Calculated properties

r2SCAN+rVV10 predicts that the In-Sn compound In4Sn (I4/m) has a spin polarization of the current (negative for minority spin) of 0.00 %, a √⟨v_F²⟩ of 14.57 10⁵ m/s, a minimum directional plasma frequency of 9.08 eV, a ρλ product of 7.8 10⁻¹⁶ Ω m², a resistivity times electron mean free path along the axis where the product is smallest of 7.4 10⁻¹⁶ Ω m² and a ρλ along the worst axis of 8.9 10⁻¹⁶ Ω m². r2SCAN+rVV10 gives the Ta-Pd compound TaPd2 (Immm) a total magnetic moment per atom of 0.00 μ_B/atom. r2SCAN+rVV10 predicts that copper titanium telluride (Cu2TiTe3) (Pmmn) has a density of 5.99 g/cm³ and a crystal binding energy relative to isolated atoms of 3.88 eV atom⁻¹. r²SCAN predicts that the Li-Mg-Ag compound LiMg2Ag (Fm-3m) has an electrical resistivity of a square nanowire 8 nm wide at 300 K (r2SCAN) of 15.6 μΩ·cm.